Computed values

ZnIn2SnP4 [I-42m] by r²SCAN -> mean electron effective mass 0.09 electron masses
CaMgBiCl [R-3m] by PBEsol+D3 (remark: doubtful) -> mean electron effective mass 0.17 electron masses
BeHgZnTe3 [Imm2] by LDA -> mean electron effective mass 0.08 electron masses
MgMn2Se2Te [Imm2] by vdW-DF-C09 (remark: not the ground state) -> mean electron effective mass 4.85 electron masses
scandium niobate (ScNbO4) [C2/c] by rev-vdW-DF2 -> mean electron effective mass 1.50 electron masses
In2Ga2AlP5 [R3m] by GGA-PBEsol -> mean electron effective mass 0.10 electron masses
Li2AlBSe4 [I-4] by r²SCAN -> mean electron effective mass 0.42 electron masses
ScInAl2N4 [C2/m] by TPSS -> mean electron effective mass 0.57 electron masses
CdHgZn4Te6 [P3m1] by r²SCAN -> mean electron effective mass 0.09 electron masses
sodium azide (NaN3) [I4/mcm] by vdW-DF-cx -> mean electron effective mass 1.05 electron masses
ordered In2Se0.5S2.5 [Cm] by HSE06+D3(BJ) (remark: doubtful) -> mean electron effective mass 0.38 electron masses
In2Ga2Se3Te [Cm] by TASK -> mean electron effective mass 0.18 electron masses
Al4TiO8 [C2/m] by r²SCAN (remark: doubtful) -> mean electron effective mass 2.03 electron masses
cadmium orthostannate (Cd2SnO4) [C2/m] by r²SCAN -> mean electron effective mass 0.20 electron masses [experiment: Cd2SnO4 (phase not stated): electron mass 0.36 m_e (film, 7e+20 carriers per cm³, 298 K, degenerate n-type, sputtered, from real permittivity, optical Drude analysis)]
Cs2AlH5 [P4/mmm] by LDA -> mean electron effective mass 0.45 electron masses
RbAlSi [P-6m2] by TASK (remark: doubtful) -> mean electron effective mass 0.35 electron masses
BaSrAuP [F-43m] by r²SCAN -> mean electron effective mass 0.17 electron masses
LiAg3In2Cl6 [C2] by r²SCAN -> mean electron effective mass 0.74 electron masses
CaFeOSe [P21] by GGA-PBEsol (remark: doubtful) -> mean electron effective mass 4.51 electron masses
Sc5InGaN7 [R3m] by GGA-PBEsol -> mean electron effective mass 0.42 electron masses
RbVBr6 [C2/m] by r²SCAN (remark: doubtful) -> mean electron effective mass 2.01 electron masses
Ca3SrTaNbO9 [P3m1] by r²SCAN -> mean electron effective mass 0.70 electron masses
Ti2SiGeO8 [I-4m2] by GGA-PBEsol -> mean electron effective mass 3.79 electron masses
CuAgZnSiSTe3 [P1] by rMS-RPBEl (remark: doubtful) -> mean electron effective mass 0.10 electron masses
strontium gallate (SrGa2O4) [Fd-3m] by GGA-PBEsol -> mean electron effective mass 0.28 electron masses
GaAl2N3 [I-4m2], under biaxial strain of -2% in the (001) plane by GGA-PBEsol -> mean electron effective mass 0.38 electron masses
Li2AgPO4 [I-42m] by r²SCAN -> mean electron effective mass 0.48 electron masses
MgSiPSb [Cc] by GGA-PBEsol -> mean electron effective mass 0.34 electron masses
ZnSnO3 [C2/m] by mBEEF -> mean electron effective mass 0.23 electron masses
Na2AuH5 [I4mm] by r²SCAN -> mean electron effective mass 0.45 electron masses
CaGeSeO6 [P312] by HISS+SOC -> mean electron effective mass 0.57 electron masses
HfSnGe2O8 [Pmmm] by r²SCAN -> mean electron effective mass 0.29 electron masses